SnSe in Fmm2 (at 2 GPa) was studied in rVV10, where its maximum first-shell Se–neighbour separation r$_{max}$ equals 3.012 Å and its volume strain ε$_V$ equals -5.972 %. Within r2SCANh, sodium calcium lutetium hydride (NaCaLuH$_6$) in P-6 is found to have a computed bandgap of 4.26 eV.